Calculated properties

- MnFe<sub>4</sub>Pt<sub>3</sub> in Pmm2: HSE (remark: not the ground state; doubtful: the cell isn't fully relaxed) computed band gap 0.00 eV
- ZrTi<sub>2</sub>WC<sub>4</sub> in C2/m: r²SCAN average volume per atom 10.8 A^3/atom
- Al<sub>6</sub>Si<sub>5</sub> in R-3c: GGA-PBEsol elastic tensor component C<sub>13</sub> 48.20 GPa, elastic tensor component C<sub>33</sub> 169.3 GPa, elastic tensor component C<sub>44</sub> 39.32 GPa, Voigt-Reuss-Hill Poisson ratio ν<sub>VRH</sub> 0.274, longitudinal acoustic velocity (polycrystalline average) 7.593 km s⁻¹, shear sound speed (polycrystalline) 4.237 km s⁻¹
- ordered Ca<sub>5</sub>N<sub>2</sub>Se<sub>0.5</sub>S<sub>1.5</sub> in P1: HSE12s+SOC average volume per atom 20.9 A^3/atom
- RaSrCaFeS<sub>6</sub> in F-43m, ↑↓↑↓ spin stacking of (111) planes: HSE03 magnetization M 0.00 μB per atom
- Pd<sub>3</sub>Sb in Pm-3m: HSE average volume per atom 16.2 A^3/atom
- Co<sub>8</sub>NiPd in P3m1: PET-OMat-S (machine-learned potential) elastic tensor component C<sub>44</sub> 73.86 GPa, Voigt-Reuss-Hill Poisson ratio ν<sub>VRH</sub> 0.271, longitudinal acoustic velocity (polycrystalline average) 5.519 km s⁻¹, shear sound speed (polycrystalline) 3.093 km s⁻¹, Debye temperature (elastic) 455.9 K
- LaAlTiO<sub>5</sub> in C2/c, +3% (001) biaxial strain: r²SCAN computed band gap 3.81 eV